DFT results

| Crystal | System | Theory | Remark | Result |
|---|---|---|---|---|
| 2H-MoTe2 (space group P63/mmc) doped with 1.6×10²¹ cm⁻³ bromine occupying 6.25% of the tellurium sites | bulk layered crystal, periodic array of neutral dopants, at the undoped r2SCAN+rVV10 lattice, site symmetry m, no spin-orbit coupling | r2SCAN on r2SCAN+rVV10 geometries | not checked against measurements; another form is close in energy, and other methods may prefer it; its carriers are neither clearly free nor bound | computed mean energy of the majority-spin in-gap impurity band above the valence band maximum 0.55 eV; computed lowest energy of the dopant-induced majority-spin band in the gap, referenced to the top of the valence band 0.29 eV; computed top of the majority-spin in-gap impurity band relative to the VBM 0.74 eV; electron filling of the in-gap majority-spin dopant band 98 %; Br contribution to the majority-spin impurity band in the band gap 3 %; projection of the spin-up (majority) in-gap impurity band onto the atoms adjacent to Br 72 % |
| 3C polytype of SiC (F-43m) with zinc substituting for 3.12% of the silicon at a dopant density of 1.5×10²¹ cm⁻³ | periodic array of neutral dopants, at the undoped r2SCAN lattice, no spin-orbit coupling | LAK on r2SCAN geometries | not checked against measurements; its carriers are neither clearly free nor bound; the valence band edge is ill-defined | computed mean energy of the majority-spin in-gap impurity band above the valence band maximum 0.08 eV; computed lowest energy of the dopant-induced majority-spin band in the gap, referenced to the top of the valence band -0.06 eV; computed top of the majority-spin in-gap impurity band relative to the VBM 0.20 eV; electron filling of the in-gap majority-spin dopant band 100 %; Zn contribution to the majority-spin impurity band in the band gap 11 %; projection of the spin-up (majority) in-gap impurity band onto the atoms adjacent to Zn 29 % |